Calculated properties

At the r2SCAN, of the electrons alone, at long wavelengths level, K5BiWO4 (P2_1) shows an optical refractive index of 2.184 and a birefringence of 0.250.

According to r2SCAN, of the electrons alone, at long wavelengths, tetragonal Ho2Ge2O7 has an optical refractive index of 1.872 and a birefringence of 0.012.